Simulation summary

compound & theory & remark & thermodynamic energy threshold E_thr at 0 K [eV] \\
\hline
the gas-phase dissociative electron attachment e⁻ + MoCp(CO)(NO) → MoCp(CO) + NO⁻ & B2GP-PLYP-D3(BJ)//ωB97X-D3(BJ) & not checked against measurements; a ground state's spin is unsure; spin-contaminated & 3.84 \\
dissociative ionization of gaseous SeO2Br2 into SeOBr2 + O⁺ + 2 e⁻ by electron impact & B2GP-PLYP-D3(BJ)//ωB97X-D3(BJ) & not checked against measurements & 15.84 \\